Simulation summary

[perturbation theory (r²SCAN)] stannite-type Cu₂HgGeS₄: ε_inf specified in the AMSET settings = 10.5
[r²SCAN] Cs₂RbCa₂Mo₂O₈(AsO₄) (C2/c): net spin moment = 0.00 μB per atom
[r²SCAN+rVV10] Ga₂OF₄ (P1̄), (011)-oriented surface: ionisation energy = 9.58 eV
[r²SCAN+U] LiCu₃Ti₂O₆ (P6₃/mcm): calculated lowest direct bandgap = 2.04 eV
[r²SCAN+rVV10] corundum-type indium sulphide: heat of formation = -0.76 eV atom⁻¹; vs expt.: In2S3 (I41/amd): formation enthalpy = -82.8 kcal/mol (Knudsen mass spectrometry)
[r²SCAN] GdScWO₆ (Pna2₁) (remark: the magnetic order is undecided): net spin moment = 0.00 μB per atom
[Boltzmann equation in r²SCAN] Ag2ZnSiTe4 (I-42m), temperature: 300: directionally averaged lattice thermal conductivity κ_L at 300 K from the r2SCAN phonon BTE = 1.38 W/(m·K), smallest principal value of the lattice thermal conductivity tensor at 300 K from the Boltzmann transport equation with r²SCAN = 1.07 W/(m·K), κ_L,max/κ_L,min at 300 K (r2SCAN, BTE) = 1.43, mean fractional phonon linewidth at T = 300 K from r²SCAN Boltzmann transport calculations = 3.87 %, ratio of coherence conductivity κ_c to total lattice thermal conductivity κ_L at 300 K (BTE with the r2SCAN functional) = 7.58 %
[r²SCAN] ScZr₃C₄ (Pm3̄m): bulk modulus B = 213 GPa
[HSE06] tin(II) oxide (P2₁2₁2₁): calculated band gap = 1.25 eV; vs expt.: SnO (P4/nmm): band gap = 0.7 eV (indirect, optical absorption)
[r²SCAN] MgHfTeO₆ (P4₂nm), (100)-oriented surface: γ_surf = 1.46 J/m^2
[HSE06] Bi6PoO12 (R-3): calculated band gap = 2.16 eV
[r²SCAN] KCo₂S₂ (I4/mmm): shear modulus G = 30 GPa, elastic modulus (E) = 77 GPa